DFT results

| formula | case | method | remark | barrier height from the adsorbed reactant to the transition state [eV] |
|---|---|---|---|---|
| reaction Mo(CH3NCH2)* → Mo* + CH3NCH2* on Mo/Si-terminated tetragonal MoSi2(110) | - | optB88-vdW//rev-vdW-DF2 | the same calculation in rev-vdW-DF2 missed its lab check; the saddle has no imaginary mode on a rigid slab | 0.64 |
| bond-breaking step that turns adsorbed CH3CH(CH)N into adsorbed CH3C(CH)N plus hydrogen adatom on Co/Si-terminated CoSi2(110) | - | rev-vdW-DF2 | this method missed its lab check | 0.70 |
| the reaction MoF5* → MoF4* + F* on Mo(110) precovered with 10.7 H per nm² | 1.12 nm² cell | RPBE//rev-vdW-DF2 | an adsorbed state may be short-lived | 0.08 |
| surface reaction SiH2I2_ad → SiHI2_ad + H_ad on Si-terminated Mo3Si(110) in the presence of 5.9 coadsorbed I per nm² | in-plane cell area 1.35 nm² | RPBE//rev-vdW-DF2 | the layer rearranges into a higher form than its reference, and a lower one may exist; the reactant is unbound in this method, so this means little | 2.09 |